First-principles data

Within TASK on r2SCAN geometries, BP:Ge (F-43m, [Ge] = 1.3×10²¹ cm⁻³, 3.12% of the P sublattice) (periodically repeated neutral dopants, lattice constants fixed at the undoped r2SCAN values, no SOC) (remark: not checked against measurements) is found to have a carrier group velocity at the Fermi surface divided by that of the pristine host band, corrected for the array's zone folding of 0.97, a spectral weight of the unfolded band at the Fermi surface of 87 %, a Ge character of the band at the Fermi surface of 6.8 % and a fraction of the band on the replaced host atom prior to doping, at the Fermi surface of 1.8 %.

An O atom (bonded to 3 Al at 1.79 to 1.89 Å; 7.6 Å from the defect's centre; 2.8 Å into the amorphous Al2O3 from the interface) at interstitial H (charge -1; 2.3 Å into the amorphous HfO2 from the interface) in a stack of a-HfO2/a-Al2O3 stack was studied in HSE06 ΔSCF (remark: atoms' shifts narrowly missed their lab check; one small model of the interface), where its defect-induced shift in the O 1s binding energy of the same atom equals -0.12 eV.

Sb on Si's site next to interstitial Si in diamond cubic Si in Fd-3m (net spin 1 μB at charge 0 and 0 μB at charge -1) was studied in DFT-HSE06 (remark: it has rearranged away from the named sites; such energies were too low in their lab check), where its vertical optical emission energy, conduction band to defect, charge 0 before capture equals 0.27 eV, its vertical optical ionization energy, electron to the conduction band, initial charge state -1 equals 0.35 eV, its vertical PL energy, valence band hole captured by the defect at q = -1 equals 0.79 eV and its E_abs for hole photoemission to the valence band from q = 0 (vertical) equals 0.87 eV.

a shorted capacitor of polar (Pca21) Hf0.5Zr0.5O2 (001) between Ti-ended TiN(111) electrodes (8 cation planes thick, ordered alloy, rock-salt TiN strained to fit the film, abrupt single-domain model, polarization counted from cubic fluorite, with Hf in place of all the outermost cations at its top interface, polarized toward the top interface, planes counted from the interface that the polarization points away from) was studied in r2SCAN+rVV10 (remark: not checked against measurements), where its layer-projected DOS at the Fermi energy, cation layer 7 equals 0.017 per eV per cation and its layer-projected DOS at the Fermi energy, cation layer 8 equals 0.25 per eV per cation.

Within CCSD(T)//ωB97X-D3(BJ), gas-phase Al(CH3CH(CH3)O)(CH3)2 + N2H4 → Al(CH3CH(CH3)O)(NH2NH)(CH3) + CH4 is found to have a ΔHr(T = 298 K) of -97.1 kJ/mol.

Within RPBE on r2SCAN geometries, La impurity in hexagonal Zr in P6_3/mmc, No. 194 (remark: the same calculation in r2SCAN missed its lab check on differences between solutes) is found to have an equilibrium vacancy-mechanism diffusion activation energy Q, measured from its lowest-energy site of 2.46 eV.

Within DFT-r2SCAN, volume diffusion of tungsten in rhodium (remark: this method missed its lab check) is found to have an energy of substitutional W relative to the lowest-energy W configuration there of 0.00 eV and an energy of the W–vacancy complex on Rh sites above the most stable W configuration there of 1.73 eV.

the reaction Si3H8* → SiH3SiH2SiH2* + H* on Ni/Si-terminated NiSi(111) precovered with 1.3 iPr-amd per nm² (1.54 nm² cell, iPr-amd: N,N'-diisopropylacetamidinate) was studied in harmonic transition-state theory on RPBE//rev-vdW-DF2 (remark: getting through the layer probably has a higher barrier), where its log10 kb (s⁻¹ per site, unit coverages) at 300 °C equals 6.9 and its decadic logarithm of the reactive sticking coefficient at 300 °C in the absence of blocking by the layer equals -13.2.

Within DFT-r2SCAN, an In atom (bonded to 6 O; 3.87 Å from the defect) at an O vacancy holding one H (charge -1; as H on metal; the missing O was bonded to 2 In and 2 Ga; nearest metals In at 1.6 Å, In at 2.0 Å, Ga at 2.2 Å, Ga at 3.0 Å and Ga at 3.3 Å) in In-Ga-O in the amorphous phase (In:Ga at. ratio 2:1) (remark: not checked against measurements; a learned potential made the glass; it may ionize in a larger cell; metals trap two of the electrons, and in HSE06 such forms are almost never as stable as charge +1; includes a lasting rearrangement of the glass; without the cell's charged background, about 0.2 eV higher per unit of positive charge; with the core hole its sign may differ) is found to have an In 1s BE shift (initial state only) vs. mean In BE of the defect-free film of -0.44 eV and an In 1s binding energy shift without final-state effects, relative to the same atom in the absence of the defect of -0.02 eV.

Within r2SCAN on HSE06 geometries, the zirconium–tungsten complex (Zr(Hf)–W(Hf)) in monoclinic HfO2 in P2_1/c, No. 14 (charge +1, spin 1/2, about C1 symmetry, nucleus: Zr with 7 O at 2.04 to 2.29 Å, part of the defect, 3.45 Å from the atom with the most spin) (remark: hardly checked against measurements for such a metal; the isotropic part is numerically unsure by about 3 MHz; the isotropic part lacks core polarization; in a test radical the isotropic part was over 25% off the all-electron value) is found to have an a_iso(⁹¹Zr) of -1.42 MHz.

The silicon–hafnium complex (Si(Ge)–Hf(Ge)) in alpha-quartz GeO2 (charge 0, C1 symmetry, local vibrational mode: the 7th highest of 9, in a phonon gap) was studied in DFT-r2SCAN (remark: its lab check passed, but had no case like this), where its harmonic vibrational frequency equals 396 cm-1 and its wavenumber ν̃ in the harmonic approximation (Si-30 replacing Si-28 on the defect's Si site) equals 393 cm-1.

Cl-doped 2H-WSe2 (P63/mmc, 6.25% of Se sites substituted, 2.0×10²¹ cm⁻³) (layered crystal in bulk form, neutral dopant superlattice, r2SCAN+rVV10 cell parameters of the undoped host, SOC excluded) was studied in HSE06 on r2SCAN+rVV10 geometries (remark: not checked against measurements), where its free electrons per dopant equals 1 and its calculated undoped host band gap equals 1.496 eV.

an unsupported (101) nanosheet comprising 8 cationic layers of orthorhombic Pca21-ZrO2 (polarized along c, with F⁻ and H⁺ adsorbed on the positive and negative surfaces respectively, each at a coverage of 1 per 37 Å²) was studied in LDA on r2SCAN+rVV10 geometries (remark: not checked against measurements; the bare film is only metastable), where its reaction energy relative to the bare film per pair of charges added to the surfaces, with uptake of HF (negative if favorable) equals -3.703 eV.

SiBrI3* ⟶ SiBrI2* + I* on the Si-terminated ZrSi2(021) surface (c < a < b) was studied in rev-vdW-DF2 (remark: not checked against measurements; an adsorbed state has a lower form, perhaps behind a barrier), where its reaction energy E_rxn, non-interacting separate adsorbates equals -1.75 eV.

Within LAK on r2SCAN geometries, an H atom (neighbours In at 1.76 Å (which has 5 O), Zn at 2.22 Å (5 O); nearest O at 2.57 and 2.79 Å) at an O vacancy holding two H (charge 0; as two H on metals; the missing O was bonded to 2 In and 2 Zn; nearest metals In at 2.0 Å, Zn at 2.0 Å, Zn at 2.2 Å, In at 2.7 Å and Ga at 3.3 Å) in amorphous InGaZnO4 cooled from the melt at 3 K/ps (remark: such values missed their lab check, which had only other elements; a learned potential made the glass) is found to have a ²H quadrupolar coupling constant (C_Q) of 0.060 MHz and a quadrupolar asymmetry parameter ηQ of 0.16.

(CH3)2NNH2* → CH3N(CH2)NH2* + H* on Mo(110) precovered with 2.9 (CH3)3CN/nm² (lateral cell area: 1.75 nm²) was studied in r2SCAN+rVV10//rev-vdW-DF2 (remark: the same calculation in rev-vdW-DF2 missed its lab check on clean surfaces' barriers), where its ETS − EIS, with the adsorbed reactant as initial state equals 0.37 eV.